r2SCAN+rVV10 predicts that LaNi13 [Fm-3c] has a volume per atom of 12.3 Å³ per atom.

r2SCAN+D3 gives GaTe [R3m] a magnetization M of 0.00 Bohr magnetons per atom.

HSE06 predicts that Ta2CN2 [P-3m1] has a theoretical electronic band gap of 1.16 eV.

PBE predicts that Ta2Os5AlB2 [P4/mbm] has a volume per atom of 13.2 Å³ per atom.

PBE force theorem predicts that Co2SiV [Fm-3m, no. 225] (transition: Curie) has a Curie-Weiss temperature ΘCW from force-theorem exchange parameters of 489 K, a spin-wave bandwidth (magnetic force theorem) of 399 meV and a spin-wave stiffness D from the magnetic force theorem of 419 meV Å².

r²SCAN predicts that tetragonal thallium indium selenide has a magnetization M of 0.00 Bohr magnetons per atom.

HSEsol predicts that As2KPdRb [Cmcm, no. 63] has a volume per atom of 28.4 Å³ per atom.

PBE gives Hf3Ti2N4Cl2 [P-3m1] a volume per atom of 14.3 Å³ per atom.

r²SCAN predicts that Hf5NiSb2Tm [Amm2, no. 38] (remark: 4f moments left out) has a magnetization M of 0.00 Bohr magnetons per atom.

r²SCAN predicts that B2O9SrTa2 [R32, no. 155] has a magnetization M of 0.00 Bohr magnetons per atom.

PBE predicts that CeCoSi [P4/nmm, no. 129] has a shear elastic modulus of 34.4 GPa and a Young's modulus E of 90 GPa.

r²SCAN gives NiPd3Zn [Cmmm] a formation energy from the elements of -0.23 eV atom⁻¹.